Computed values

crystal  space group  theory  calculated smallest valence-to-conduction band gap at the same k-point [eV]
LiAgTlAlS4  I-4  r²SCAN  1.496